DFT results

An N atom (in C6H18HfN3; bonded to 2 C and Hf; one of 3 alike) of the adsorbed product of the step N-H* + Hf(NMe2)4 → N-Hf(NMe2)3* + HNMe2 on GaN(10-10) with coadsorbed NH2 and H, one on each first-layer Ga and N atom, respectively (coverage 1.01 per nm²) was studied in PBEsol ΔSCF on r²SCAN+rVV10 geometries (remark: its lab check passed, but had no case like this; the product may have lower forms), where its N 1s core-level binding energy (CLBE, from the surface's pre-adsorption vacuum level, aligned to one measured peak) equals 401.56 eV and its N 1s relative binding energy (substrate line set to zero) equals 0.33 eV.
Within PBEsol ΔSCF on r²SCAN+rVV10 geometries, a surface N atom (bonded to 2 H and Si, and to Hf of the adsorbate; level with the adsorbate-free surface's top heavy atom; one of 2 alike) beside intact adsorbed HfCl4 on amorphous Si2N2O with surface densities of 1.7 NH2, 3.4 OH and 3.4 NH per nm² (coverage 0.85 per nm²) (remark: its lab check passed, but had no case like this; one small patch, and a learned potential made the glass; the surface is metastable, as it has a lower form) is found to have a N 1s core-level binding energy (CLBE, from the surface's pre-adsorption vacuum level, aligned to one measured peak) of 404.34 eV and a N 1s relative binding energy (substrate line set to zero) of 2.05 eV.
An N atom (in N2, which has no bond to the surface; bonded to N; one of 2 alike) of reacted N2O (split into N2 (with no bond to the surface) and O (on P)) on bare, unpassivated (110) InP (coverage 0.68 per nm²) was studied in PBEsol ΔSCF on r²SCAN+rVV10 geometries (remark: its lab check passed, but had no case like this; other products may be lower; less sure, as electrons probably drifted into a level that the hole pulls down; a charge-transfer final state, so the main line may lie higher), where its N 1s core-level binding energy (CLBE, from the surface's pre-adsorption vacuum level, aligned to one measured peak) equals 405.88 eV.
Within PBEsol ΔSCF on r²SCAN+rVV10 geometries, a surface N atom (bonded to 5 Ti, and to Hf of the adsorbate; 0.1 Å above the adsorbate-free surface's top heavy atom) beside the adsorbed product of the step Hf(NMe2)3* → Hf(NMe2)2* + NMe2* (earlier: Hf(NMe2)4 dissociates at its bond to NMe2) on bare, unpassivated (100) TiN (coverage 0.86 per nm²) (remark: its lab check passed, but had no case like this; the program warned about the relaxation's electronic state; the product may have lower forms) is found to have a BE(N 1s) relative to the Fermi edge with single-line experimental calibration of 397.40 eV and a N 1s relative binding energy (substrate line set to zero) of -0.04 eV.
An N atom (bonded to 2 C and Si, and to Si of the surface) of intact adsorbed SiH3(NMe2) on clean CoSi2(111) surface with Si–Co–Si trilayer termination (coverage 0.91 per nm²) was studied in r²SCAN ΔSCF on r²SCAN+rVV10 geometries (remark: its lab check passed, but had no case like this; at best metastable, as a reacted form is lower), where its BE(N 1s) relative to the Fermi edge with single-line experimental calibration equals 399.88 eV.
Within HSE06 ΔSCF on r²SCAN+rVV10 geometries, an N atom (in C4H13N2Si; bonded to 2 C and Si) of the adsorbed product of the step SiH(NMe2)3 → SiH(NMe2)2* + NMe2* on bare Ge(100), with buckled dimers (p(2×2)) (coverage 0.78 per nm²) (remark: its lab check passed, but had no case like this; the product may have lower forms) is found to have a N 1s core-level binding energy (CLBE, from the surface's pre-adsorption vacuum level, aligned to one measured peak) of 403.96 eV.
Within r²SCAN ΔSCF on r²SCAN+rVV10 geometries, a surface N atom (bonded to 2 Si, and to Si of the adsorbate; level with the adsorbate-free surface's top heavy atom) beside reacted SiH4 (split into SiH3 (on N) and H (on Si)) on bare β-Si3N4(10-10) (coverage 0.76 per nm²) (remark: its lab check passed, but had no case like this; other products may be lower) is found to have a N 1s core-level binding energy (CLBE, from the surface's pre-adsorption vacuum level, aligned to one measured peak) of 403.07 eV, a N 1s relative binding energy (substrate line set to zero) of -0.44 eV, a N 1s XPS shift due to initial-state effects, measured from the substrate's own peak of -0.61 eV and a relaxation contribution to the N 1s chemical shift with respect to the substrate peak of 0.17 eV.
An N atom (bonded to 2 C and Hf, and to Ti of the surface; one of 2 alike) of intact adsorbed Hf(NMe2)4 on hydroxylated anatase TiO2(001) at a terminal OH coverage of 4.7 nm⁻² (coverage 0.78 per nm²) was studied in PBEsol ΔSCF on r²SCAN+rVV10 geometries (remark: its lab check passed, but had no case like this; the real surface's full reconstruction is left out; at best metastable, as a reacted form is lower), where its N 1s core-level binding energy (CLBE, from the surface's pre-adsorption vacuum level, aligned to one measured peak) equals 403.45 eV.
Within PBEsol ΔSCF on r²SCAN geometries, an N atom (bonded to 5 Ti at 2.04 to 2.09 Å; 2.7 Å from the defect's centre; 2.2 Å into the electrode from the electrode's outer plane) at Si on Ti's site (0.5 Å outside the electrode's outer plane) in a stack of monoclinic HfO2(010) slab contacted on both sides by TiN(001) (remark: atoms' shifts narrowly missed their lab check; one small model of the interface; the stack has a lower, rebuilt form) is found to have a N 1s XPS peak position in binding energy (EF = 0, calibrated to one measured peak) of 396.86 eV, a N 1s XPS peak shift on the binding-energy scale, measured from the mean position inside the defect-free electrode of -0.41 eV, an initial-state contribution to the N 1s core-level shift relative to the mean line position inside the electrode without the defect of -0.40 eV and a ΔEB(N 1s), final-state component, with zero at the mean line inside the electrode of the defect-free stack of -0.01 eV.
Within r²SCAN ΔSCF on r²SCAN+rVV10 geometries, an N atom (in C12H29N3Ta; bonded to 2 C and Ta; N-C 1.47 to 1.48 Å, N-Ta 2.03 Å) of the adsorbed product of the step O-H* + Ta(NtBu)(NEt2)3 → O-Ta(NtBu)(NEt2)2* + HNEt2 on hydroxylated monoclinic ZrO2(-111) surface (4.5 bridging OH/nm²) (coverage 0.75 per nm²) (remark: its lab check passed, but had no case like this; the product may have lower forms) is found to have a N 1s core-level binding energy (CLBE, from the surface's pre-adsorption vacuum level, aligned to one measured peak) of 402.61 eV.
A surface N atom (bonded to 2 H and Si, and to Si of the adsorbate; 0.1 Å above the adsorbate-free surface's top heavy atom) beside intact adsorbed SiF4 on Si(100)-(2×1), with one NH2 and one H on each dimer, and every NH2 on the same side of the row (coverage 0.85 per nm²) was studied in PBEsol ΔSCF on r²SCAN+rVV10 geometries (remark: its lab check passed, but had no case like this), where its N 1s core-level binding energy (CLBE, from the surface's pre-adsorption vacuum level, aligned to one measured peak) equals 403.78 eV.
Within r²SCAN ΔSCF on r²SCAN+rVV10 geometries, an N atom (bonded to 2 C and Hf, and to Ni of the surface) of intact adsorbed HfCp(NMe2)3 on bare Pnma-NiSi(010) (shortest cell edge along b) (coverage 0.44 per nm²) (remark: its lab check passed, but had no case like this; the thin slab distorts; the surface is metastable, as it has a lower form) is found to have a BE(N 1s) relative to the Fermi edge with single-line experimental calibration of 398.86 eV.
An N atom (in H3N2; bonded to 2 H and N, and to Cu of the surface) of the adsorbed product of the step N2H4 → NHNH2* + H* (N2H4 dissociates at a bond to H) on pristine Cu(100) (coverage 0.99 per nm²) was studied in RPBE ΔSCF on r²SCAN+rVV10 geometries (remark: the product may have lower forms), where its BE(N 1s) relative to the Fermi edge with single-line experimental calibration equals 400.35 eV.
Within HSE06 ΔSCF on r²SCAN+rVV10 geometries, an N atom (in C6H18N3Ti; bonded to 2 C and Ti; accepting an H bond from O; one of 3 alike) of the adsorbed product of the step O-H* + Ti(NMe2)4 → O-Ti(NMe2)3* + HNMe2 on hydroxylated hexagonal La2O3(0001), with 10.0 OH per nm² (coverage 0.83 per nm²) (remark: its lab check passed, but had no case like this; one of several forms of this termination; the surface is metastable, as it has a lower form; the product may have lower forms; a little less sure, as it converged slowly) is found to have a N 1s core-level binding energy (CLBE, from the surface's pre-adsorption vacuum level, aligned to one measured peak) of 401.31 eV.
An N atom (bonded to 2 C and Ta; one of 4 alike) of intact adsorbed Ta(NMe2)5 on a-Al2O3 (7.2 OH/nm²) (coverage 0.45 per nm²) was studied in PBEsol ΔSCF on r²SCAN+rVV10 geometries (remark: its lab check passed, but had no case like this; one small patch, and a learned potential made the glass; the surface is metastable, as it has a lower form; partly dissociated, with a bond stretched by over 18%; at best metastable, as a reacted form is lower; a bond of the surface opens), where its N 1s core-level binding energy (CLBE, from the surface's pre-adsorption vacuum level, aligned to one measured peak) equals 402.55 eV.
An N atom (bonded to 2 H and N) of intact adsorbed N2H4 on bare Si0.5Ge0.5(100) in the p(2×2) buckled-dimer reconstruction (coverage 0.82 per nm²) was studied in PBEsol ΔSCF on r²SCAN+rVV10 geometries (remark: one random arrangement of the alloy; less sure, as electrons probably drifted into a level that the hole pulls down), where its N 1s core-level binding energy (CLBE, from the surface's pre-adsorption vacuum level, aligned to one measured peak) equals 405.29 eV.
An added N atom (bonded to 1 Si at 1.78 Å, 1 Zn at 2.04 Å and 2 In at 2.07 to 2.13 Å; 1.3 Å into the amorphous InGaZnO4 from the interface) at an O vacancy with 2 N in place of 2 O beside it (charge 0; 1.0 Å into the amorphous InGaZnO4 from the interface) in a stack of amorphous SiO2 on amorphous InGaZnO4 was studied in PBEsol ΔSCF on HSE06 geometries (remark: atoms' shifts narrowly missed their lab check; one small model of the interface; includes a wider rearrangement of the stack), where its N 1s core level to amorphous InGaZnO4 VBM energy separation (calibrated to one measured peak) equals 395.42 eV.
Within PBEsol ΔSCF on r²SCAN+rVV10 geometries, an N atom (in C6H18N3Sn; bonded to 2 C and Sn) of the adsorbed product of the step Sn(NMe2)4 → Sn(NMe2)3* + NMe2* on clean monoclinic HfO2(-111) surface (coverage 0.76 per nm²) (remark: its lab check passed, but had no case like this; the product may have lower forms) is found to have a N 1s core-level binding energy (CLBE, from the surface's pre-adsorption vacuum level, aligned to one measured peak) of 403.57 eV.
Within r²SCAN ΔSCF on r²SCAN+rVV10 geometries, an N atom (in C12H30MoN4; bonded to C and Mo, and to W of the surface; one of 2 alike) of reacted Mo(NtBu)2(NMe2)2 (split into C10H24MoN3 (on W) and C2H6N (on W)) on pristine W(110) (coverage 0.67 per nm²) (remark: its lab check passed, but had no case like this; other products may be lower) is found to have a BE(N 1s) relative to the Fermi edge with single-line experimental calibration of 396.86 eV.
A surface N atom (bonded to 5 Ta, and to Si of the adsorbate; 0.1 Å above the adsorbate-free surface's top heavy atom) beside intact adsorbed Si(OEt)4 on clean (100) facet of the cubic polymorph of TaN (distorted structure) (coverage 0.65 per nm²) was studied in RPBE ΔSCF on r²SCAN+rVV10 geometries (remark: its lab check passed, but had no case like this; the thin slab distorts; the surface is metastable, as it has a lower form; the slab is probably too thin, so it may be 0.4 eV off), where its BE(N 1s) relative to the Fermi edge with single-line experimental calibration equals 398.23 eV and its N 1s relative binding energy (substrate line set to zero) equals -0.22 eV.
Within r²SCAN ΔSCF on r²SCAN+rVV10 geometries, an N atom (bonded to 4 Al of the surface) of reacted NF3 (split into N (on Al) and 3 × F (on Al)) on bare Al(111) (coverage 0.91 per nm²) (remark: its lab check passed, but had no case like this; other products may be lower) is found to have a BE(N 1s) relative to the Fermi edge with single-line experimental calibration of 396.47 eV.
An N atom (in NH; bonded to H, and to C and Si of the surface; accepting an H bond from O, donating an H bond to O) of reacted NH (turned into CH4N (with CH3 from the slab, on Si)) on α-cristobalite SiO2(101) with OSiMe3 and OH coverages of 2.4 and 2.4 nm⁻² (coverage 0.61 per nm²) was studied in HSE06 ΔSCF on r²SCAN+rVV10 geometries (remark: its lab check passed, but had no case like this; one of several forms of this termination; other products may be lower), where its N 1s core-level binding energy (CLBE, from the surface's pre-adsorption vacuum level, aligned to one measured peak) equals 403.56 eV.
Within PBEsol ΔSCF on r²SCAN+rVV10 geometries, an N atom (bonded to 2 C and Hf; one of 2 alike) of intact adsorbed Hf(NEtMe)4 on (2×2)-O/Ru(0001) (0.25 ML, hcp hollow) (coverage 0.57 per nm²) (remark: its lab check passed, but had no case like this) is found to have a BE(N 1s) relative to the Fermi edge with single-line experimental calibration of 398.00 eV.
An N atom (in a molecule with no bond to the surface; bonded to 2 C and Si) of intact adsorbed SiH3(NiPr2) on pristine Rh(111) (coverage 1.01 per nm²) was studied in RPBE ΔSCF on r²SCAN+rVV10 geometries (remark: its lab check passed, but had no case like this; at best metastable, as a reacted form is lower; the hole is probably overscreened in this small cell), where its BE(N 1s) relative to the Fermi edge with single-line experimental calibration equals 397.92 eV.
An N atom (bonded to 2 C and Zr) of intact adsorbed Zr(NMe2)4 on bare, unpassivated (100) MgO (coverage 0.71 per nm²) was studied in HSE06 ΔSCF on r²SCAN+rVV10 geometries (remark: its lab check passed, but had no case like this), where its N 1s core-level binding energy (CLBE, from the surface's pre-adsorption vacuum level, aligned to one measured peak) equals 401.88 eV.
An N atom (bonded to 3 Pt of the surface) of adsorbed atomic N on bare Pt(111) (coverage 0.94 per nm²) was studied in r²SCAN ΔSCF on r²SCAN+rVV10 geometries, where its BE(N 1s) relative to the Fermi edge with single-line experimental calibration equals 397.41 eV.
Within HSE06 ΔSCF on r²SCAN+rVV10 geometries, a surface N atom (bonded to H and 3 Al; level with the adsorbate-free surface's top heavy atom) beside the adsorbed product of the step N2H4 → NHNH2* + H* (N2H4 dissociates at a bond to H) on bare AlN(10-10) (coverage 1.08 per nm²) (remark: its lab check passed, but had no case like this; the product may have lower forms) is found to have a N 1s core-level binding energy (CLBE, from the surface's pre-adsorption vacuum level, aligned to one measured peak) of 402.29 eV and a N 1s relative binding energy (substrate line set to zero) of 1.17 eV.
Within PBEsol ΔSCF on r²SCAN geometries, an added N atom (bonded to 2 Si at 1.64 to 1.67 Å and 1 Ti at 1.98 Å; 1.9 Å into the amorphous SiO2 from the electrode's outer plane) at N on O's site (1.9 Å into the amorphous SiO2 from the electrode's outer plane) in a stack of amorphous SiO2 sandwiched between TiN(001) electrodes with 1.7 additional O atoms/nm² (remark: atoms' shifts narrowly missed their lab check; one small model of the interface) is found to have a N 1s XPS peak position in binding energy (EF = 0, calibrated to one measured peak) of 396.36 eV, a N 1s XPS peak shift on the binding-energy scale, measured from the mean position inside the defect-free electrode of -1.08 eV, an initial-state contribution to the N 1s core-level shift relative to the mean line position inside the electrode without the defect of -2.10 eV and a ΔEB(N 1s), final-state component, with zero at the mean line inside the electrode of the defect-free stack of 1.02 eV.
Within r²SCAN ΔSCF on r²SCAN+rVV10 geometries, an N atom (in C9H24N3Ti; bonded to 2 C and Ti; one of 2 alike) of reacted Ti(NEtMe)4 (split into C9H24N3Ti (on Si and Ti) and C3H8N (on Ti)) on bare C54-TiSi2(001) (coverage 0.64 per nm²) (remark: its lab check passed, but had no case like this; the thin slab distorts; the surface is metastable, as it has a lower form; other products may be lower) is found to have a BE(N 1s) relative to the Fermi edge with single-line experimental calibration of 397.83 eV.
Within HSE06 ΔSCF on r²SCAN+rVV10 geometries, an N atom (in C2H6N; bonded to 2 C, and to In of the surface) of the adsorbed product of the step Hf(NMe2)4 → Hf(NMe2)3* + NMe2* on bare InAs(110) (coverage 0.64 per nm²) (remark: its lab check passed, but had no case like this; the product may have lower forms) is found to have a N 1s core-level binding energy (CLBE, from the surface's pre-adsorption vacuum level, aligned to one measured peak) of 401.56 eV.
Within r²SCAN ΔSCF, an added N atom (bonded to 3 Ti at 2.01 to 2.34 Å, 2 Al at 2.07 to 2.09 Å and 1 Hf at 2.34 Å; 0.3 Å outside the electrode's outer plane) at interstitial N (0.3 Å outside the electrode's outer plane) in a stack of metal-insulator-metal stack (amorphous HfO2, Ti3AlC(001) electrodes) (remark: atoms' shifts narrowly missed their lab check; one small model of the interface; the stack's own moments are left out; the oxide's binding energies are probably too high) is found to have a N 1s XPS peak position in binding energy (EF = 0, calibrated to one measured peak) of 397.17 eV.
An N atom (in C8H20N2Si; bonded to H, C and Si, and to Ir of the surface) of reacted SiH2(NHtBu)2 (split into C8H20N2Si (on Ir) and 2 × H (on Ir)) on pristine Ir(111) (coverage 0.63 per nm²) was studied in RPBE ΔSCF on r²SCAN+rVV10 geometries (remark: its lab check passed, but had no case like this; other products may be lower), where its BE(N 1s) relative to the Fermi edge with single-line experimental calibration equals 398.43 eV.